Simulation summary

LAK gives a (112̄0)-oriented KNaGe₂As₂ surface in P3m1, No. 156 (slab thickness = 3.8 Å) a calculated band-gap energy of 1.09 eV.

BLYP gives AlSnS₂ in R3̄m, No. 166 (remark: doubtful: it includes the strain energy of another functional's geometry) an E_form of -0.73 eV/atom.

HSE06 predicts that a (001)-oriented AgAl surface in P2₁/m, No. 11 (slab thickness = 13.3 Å) has a work function Φ of 4.47 eV.

PBEsol gives a neutral C interstitial in Pd6CuGa in P4/mmm (32-atom cell, from the pure elements) a ΔEf of 1.70 eV.

rev-vdW-DF2 predicts that a (100)-oriented SrRhGa₃ surface in I4mm, No. 107 (slab thickness = 6.5 Å) (remark: doubtful: it includes the strain energy of another functional's geometry) has a γ_surf of 1.02 J/m^2.

r²SCAN+D3(BJ) predicts that a sheet of VSn₂PtS₈ in Cm, No. 8 (2 ML) has an energy of cleavage of 0.32 J/m^2.

r2SCAN predicts that a (101̄0)-oriented Na₃Ba₃PBi₂ surface in P6̄2m, No. 189 (slab thickness = 21.7 Å) has a calculated Eg^dir of 0.617 eV.

r2SCAN gives a (001)-oriented RuNiGeSi surface in P2₁, No. 4 (slab thickness = 9.3 Å) a DOS near EF (about ±0.2 eV) of 0.410 states/eV per atom.

r²SCAN+rVV10 gives a neutral Co vacancy (14-fold site) in Fe5Co6Si in Immm (24-atom cell, from the pure elements) a ΔEf of 1.81 eV.

LDA gives Zn₄SiGeO₈ in I4̄, No. 82 (remark: doubtful: it includes the strain energy of another functional's geometry) an enthalpy of mixing ΔH_mix from the I4̄2d end members Zn₂SiO₄ and Zn₂GeO₄ of 4.145 meV atom⁻¹.

r2SCAN predicts that oxygen on the nitrogen site (O_N) (site 2 of 2) in Ga₇N₂P₃As₂ in P1, No. 1 (1 in every 4 substituted) has a substitution energy E_sub of -1.80 eV.

r2SCAN gives neutral gallium on the rhodium site (Ga_Rh) in Sc₄RhZnGa₂ in R3̄m, No. 166 (supercell size: 32 atoms) an average outward displacement of the defect's nearest neighbors of 0.042 Å and a maximum host-atom displacement Δr_max of 0.056 Å.

HSE06 predicts that BaPtAl₆ in P4/mmm, No. 123 has a DOS near EF (about ±0.4 eV) of 0.245 states/eV per atom.

r²SCAN+rVV10 predicts that hexagonal SrNiO₃ in P6₃/mmc, No. 194 has an electron effective mass m* of 1.33 m_e.

r²SCAN+rVV10 gives a neutral tin monovacancy (V_Sn) (next to 1 As, 2 S and 3 Te) in Sn₄AsTe₂S in P2/m, No. 10 (32-atom supercell, referenced to the pure elements) a ΔEf of 0.59 eV.

r2SCAN gives a (010)-oriented Sc₃Rh surface in Pnma, No. 62 (slab thickness = 12.6 Å) a nearest-neighbor distance averaged over all atoms of 2.595 Å, a distance between the top and bottom atomic planes of the slab of 11.49 Å and a min. internuclear distance of 2.535 Å.

mBEEF predicts that bismuth on the tellurium site (Bi_Te) (next to 2 Hf and 1 Zr) in a sheet of HfZrS₂Te₂ (Bi doping level: 25%) (remark: doubtful) has a work function Φ of 5.50 eV.

HSE06 predicts that Cl substituting for Se (site 3 of 8) in HgZn7Se8 in Pm (1 in 16) has a calculated largest energy gap near the Fermi level of 1.361 eV and a calculated occupied-unoccupied gap of 0.000 eV.

r2SCAN gives gold on the palladium site (Au_Pd) in Rh₂PdAl₃ in P4/mmm, No. 123 (1 in every 4 substituted) a substitution energy E_sub of 1.18 eV.

r2SCAN predicts that a neutral hydrogen monovacancy (V_H) (site 1 of 3) in SrMg₂H₆ in P4/mmm, No. 123 (supercell size: 72 atoms) has a M_tot per cell of 1 μB and a largest single-site spin moment (m_max) of 0.023 μB.

r2SCAN predicts that the (11-20) surface of InGaAs2 in R-3m (9.6 Å film) has a γ_surf of 0.30 J/m^2.

MACE-MPA-0 (machine-learned potential) gives a neutral gallium monovacancy (V_Ga) (site 1 of 2) in In₂GaP₃ in Cm, No. 8 (36-atom supercell, referenced to the pure elements) a ΔEf of 2.62 eV.

r2SCAN gives cadmium on the silver site (Cd_Ag) in K₂AgSb in Cmcm, No. 63 (1 in every 8 substituted) (remark: doubtful) a M_tot per cell of 0.499 μB and a largest single-site spin moment (m_max) of 0.041 μB.

r2SCAN gives a neutral Sr interstitial in Sr3RhN3 in P63/m (28-atom cell) a DOS near EF (about ±0.4 eV) of 0.554 states/eV per atom.

HSE06 gives a (100)-oriented Y₂Pd₂Ga surface in P4/mbm, No. 127 (slab thickness = 11.2 Å) a DOS near EF (about ±0.2 eV) of 0.456 states/eV per atom.

r2SCAN gives a neutral nitrogen monovacancy (V_N) (site 2 of 3) in Ti₆N₅ in C2/m, No. 12 (supercell size: 33 atoms) an average outward displacement of the defect's nearest neighbors of 0.056 Å and a maximum host-atom displacement Δr_max of 0.064 Å.

PET-OMAD-S (machine-learned potential) predicts that a neutral silver monovacancy (V_Ag) (5-fold site) in La₂Ag₃InAl₄ in P4̄m2, No. 115 (30-atom supercell, referenced to the pure elements) has a ΔEf of 0.64 eV.

r²SCAN+SOC gives the (110) surface of Cs2PdS2 in Cmc21 (10.6 Å film) (remark: doubtful: it includes the strain energy of another functional's geometry) a γ_surf of 0.56 J/m^2.

TASK gives hafnium on the tantalum site (Hf_Ta) (site 3 of 3) in Ta₅Mo in C2/m, No. 12 (1 in every 20 substituted) a DOS near EF (about ±0.4 eV) of 0.961 states/eV per atom.

r2SCAN gives the neutral hafnium self-interstitial (Hfᵢ) in Hf₃ZrSe₃Te₅ in P3m1, No. 156 (48-atom supercell, referenced to the pure elements) (remark: doubtful: it includes the strain energy of another functional's geometry) a ΔEf of -0.09 eV.

LDA gives Ag₂Cu₂Al₃ in R3m, No. 160 a DOS near EF (about ±0.4 eV) of 0.276 states/eV per atom.

SCAN+rVV10 gives Lu4S5O3 in Cm (remark: doubtful) an electron effective mass m* of 1.06 m_e.